Computed values

Co$_{25}$Pb$_{2}$ (Immm), close pair / r²SCAN (remark: doubtful) / total spin moment per cell 45.3 Bohr magnetons / pair association energy (negative favors association) 0.336 eV
AgCrO3F (C2/m), N substituting for O (1-fold site), 16.7% N / rVV10 / total spin moment per cell 1 Bohr magnetons / largest local magnetic moment (spin contribution) 0.288 Bohr magnetons
MgCd$_{2}$Se$_{3}$ (Cm), P$_\text{Se}$ (site 2 of 6), 1 in 12 / r²SCAN (remark: doubtful: the moment doesn't fit the electron count, so bands are partly filled on this k-mesh) / total spin moment per cell 0.778 Bohr magnetons / largest local magnetic moment (spin contribution) 0.281 Bohr magnetons
Ga$_{4}$Al$_{4}$NP$_{7}$ (P1), Cd$_\text{Ga}$ (site 1 of 4), 1 in 8 / HSE (remark: doubtful) / total spin moment per cell 0.000 Bohr magnetons / largest local magnetic moment (spin contribution) 0.000 Bohr magnetons